First-principles data

Compound, Symmetry, System, Functional, Remark, Result
BaCrF6, R-3m, spin-unpolarized, SOGGA, doubtful: it includes the strain energy of another functional's geometry, E − E(FM start) 933.0 meV per Cr atom
Mn3PtPd2, P4/mmm, -, OFR2, not the ground state, density of states N(E) averaged over approximately E_F ± 0.2 eV 0.336 states/eV per atom; spin polarization P close to the Fermi level -25.79 %; largest single-site spin moment (m_max) 3.993 Bohr magnetons
In3GaAs4, I4/mmm, at 2 GPa, DFT-r2SCAN, -, lattice constant a 5.569 Å; c lattice constant 11.10 Å; mass density 6.886 g/cm3; average nearest-neighbor distance 2.723 Å; shortest bond length from Ga to its first coordination sphere 2.633 Å; largest Ga–ligand distance in the first coordination shell 2.784 Å
LaFCl2, P6_3/mmc, -0.8% equibiaxial strain in (0001), HSE06+BSE, doubtful, binding energy E_b of the lowest-energy direct exciton 1.410 eV; lowest optically allowed excitonic transition energy 4.817 eV; refractive index at 589 nm including excitonic effects 1.863
CsMg2Cd2As3, P4mm, -, WC, doubtful, average electron effective mass 0.17 mₑ
CaPbSn2O6, Fm-3m, -, r2SCAN+rVV10, doubtful: it includes the strain energy of another functional's geometry, energy per atom referenced to the P4/mmm structure 4.22 meV per atom
Ta3Nb2Al6, Cmmm, -, PET-OMAD-S (machine-learned potential), -, lowest optical phonon frequency at Γ (imaginary shown as negative) -44.44 cm-1
MgAl2PbO6, R3, -, RPA@r2SCAN, -, formation energy from the elements -2.55 eV atom⁻¹